Computed values

monoclinic Cd4ZnSe3STe in C2, #5 (ordered Imm2 structure with 20% unlike-atom pairs) was studied in DFT (r2SCAN), where its ΔE relative to the Imm2 ordered structure (40% unlike pairs) equals 1.605 meV/atom.
BeHgZn3Se5 in C2 (C2 order with 50% unlike pairs) was studied in hybrid DFT (HSE06), where its ΔE relative to the Imm2 ordered structure (40% unlike pairs) equals -0.993 meV/atom.